DFT results

[r2SCAN+rVV10] alpha-SnO (P4/nmm): average DOS within approximately ±0.4 eV of the Fermi level = 0.035 states/eV per atom
[DFT-PBE] In₅AlN₂Sb₄ (Pm, #6), neutral N vacancy (site 1 of 2), 24-atom host supercell: average DOS within approximately ±0.4 eV of the Fermi level = 0.284 states/eV per atom
[DFT-r2SCAN] fluorite-type CoSi₂ (Fm3̄m, #225), substitutional Zn on the Co site, 1/8 substitution: average DOS within approximately ±0.4 eV of the Fermi level = 0.234 states/eV per atom
[WC] GaAl3As4 (P2/m): average DOS within approximately ±0.4 eV of the Fermi level = 0.322 states/eV per atom
[DFT-PBE] ZrTaMoWSi₈ (P2, #3): average DOS within approximately ±0.4 eV of the Fermi level = 0.349 states/eV per atom
[DFT-PBE] Si4Ge3C (P3m1): average DOS within approximately ±0.4 eV of the Fermi level = 0.130 states/eV per atom
[DFT-PBEsol] Ni-Cu-Ag-In compound Ni₆CuAg₂In₃ (P6̄m2, #187): average DOS within approximately ±0.4 eV of the Fermi level = 0.731 states/eV per atom, Ni₂AgIn–Ni₂CuIn mixing energy (P6̄m2 endmembers as reference) = -2.869 meV/atom
[r2SCAN+rVV10] Sc₅Cl₈ (scandium chloride) (C2/m, #12) (remark: doubtful): average DOS within approximately ±0.4 eV of the Fermi level = 0.324 states/eV per atom
[DFT-PBEsol] Co-Fe compound CoFe (P3m1, #156), substitutional Ni on the Co site (site 2 of 3), 16.7% Ni doping: average DOS within approximately ±0.4 eV of the Fermi level = 1.406 states/eV per atom, spin polarisation near the Fermi level = -12.57 %, net spin magnetisation per cell = 20.69 μ_B, largest on-site spin moment = 2.223 μ_B
[revPBE] TaS₂ (tantalum sulfide), 2D form (remark: doubtful): average DOS within approximately ±0.4 eV of the Fermi level = 0.606 states/eV per atom
[GFN1-xTB (tight binding)] TiMoS3Se (P3m1), neutral Se-on-S antisite (site 2 of 3), 24-atom cell (remark: doubtful: it relaxed to a cell whose proportions differ from the given one's by over 8%): average DOS within approximately ±0.4 eV of the Fermi level = 0.605 states/eV per atom
[DFT-r2SCAN] Pt8GeSi7 (Pm), As substituting for Si (site 1 of 5), 14.3% As: average DOS within approximately ±0.4 eV of the Fermi level = 0.271 states/eV per atom
[DFT (LDA)] PdCoIr₂Si₈ (palladium cobalt iridium silicide) (Cmmm, #65), substitutional Cu on the Ir site, 1/4 substitution: average DOS within approximately ±0.4 eV of the Fermi level = 0.229 states/eV per atom
[RPBE] TiVO₄ (titanium vanadium oxide), 2D form (remark: doubtful): average DOS within approximately ±0.4 eV of the Fermi level = 0.481 states/eV per atom, spin polarisation near the Fermi level = 99.16 %
[rSCAN] Al₄N₃P (P3m1, #156), substitutional C on the N site (site 3 of 3), 8.33% C doping: average DOS within approximately ±0.4 eV of the Fermi level = 0.047 states/eV per atom
[r2SCAN+D3(BJ)-ATM+SOC] Sn2Si4C5Ge (Cm): average DOS within approximately ±0.4 eV of the Fermi level = 0.054 states/eV per atom
[LAK] L12 TaAl₃, substitutional Au on the Al site, 1/24 substitution: average DOS within approximately ±0.4 eV of the Fermi level = 0.489 states/eV per atom
[DFT-PBE] Pt-Ga compound Pt₂Ga₃ (P3̄m1, #164), substitutional Sn on the Ga site (11-fold site), 16.7% Sn doping: average DOS within approximately ±0.4 eV of the Fermi level = 0.198 states/eV per atom
[DFT-PBEsol] WTi₄C₅ (tungsten titanium carbide) (R3̄m, #166): average DOS within approximately ±0.4 eV of the Fermi level = 0.254 states/eV per atom
[DFT-r2SCAN] TaTi₃Si₄ (tantalum titanium silicide) (Pmmm, #47), substitutional Zr on the Ta site, 1/4 substitution: average DOS within approximately ±0.4 eV of the Fermi level = 0.545 states/eV per atom
[DFT-PBE] Pd₄SiGe₃ (I4mm, #107): average DOS within approximately ±0.4 eV of the Fermi level = 0.274 states/eV per atom
[revTPSS] GeSi₂C₂Sn (P3m1, #156): average DOS within approximately ±0.4 eV of the Fermi level = 0.128 states/eV per atom
[DFT (LDA)] pyrite-type AuSb₂: average DOS within approximately ±0.4 eV of the Fermi level = 0.398 states/eV per atom
[PW91] Sc₉B₃In₂Sn (P3̄m1, #164) (remark: doubtful): average DOS within approximately ±0.4 eV of the Fermi level = 0.644 states/eV per atom
[DFT-PBE] ZrCuSi₂ (zirconium copper silicide) (P4/nmm, #129), neutral Zr vacancy, 32-atom host supercell: average DOS within approximately ±0.4 eV of the Fermi level = 0.390 states/eV per atom
[optB88-vdW] TiSnSe₄ (titanium tin selenide) (P3̄m1, #164), substitutional In on the Ti site, 1/4 substitution: average DOS within approximately ±0.4 eV of the Fermi level = 0.256 states/eV per atom
[DFT-PBE] HfZrC (hafnium zirconium carbide) (Pmn2₁, #31), substitutional Ti on the Hf site, 1/8 substitution: average DOS within approximately ±0.4 eV of the Fermi level = 0.655 states/eV per atom
[DFT-PBE] Sr4Bi3 (I-43d) (remark: doubtful): average DOS within approximately ±0.4 eV of the Fermi level = 0.561 states/eV per atom
[PBE+D3(BJ)] Ge₃Si₂C₃ (P3m1, #156), neutral antisite Ge on the Si sublattice (site 1 of 2), 32-atom host supercell: average DOS within approximately ±0.4 eV of the Fermi level = 0.115 states/eV per atom
[DFT-PBE] Ti₃AlC₂ MAX phase, substitutional P on the C site, 25% P doping: average DOS within approximately ±0.4 eV of the Fermi level = 0.486 states/eV per atom
[vdW-DF-cx] BaCd11 (I41/amd), In substituting for Cd (site 2 of 3), 1 in 22: average DOS within approximately ±0.4 eV of the Fermi level = 0.328 states/eV per atom
[DFT-r2SCAN] PbGeSi₄ (P3m1, #156), neutral Si vacancy (site 2 of 4), 24-atom host supercell: average DOS within approximately ±0.4 eV of the Fermi level = 0.211 states/eV per atom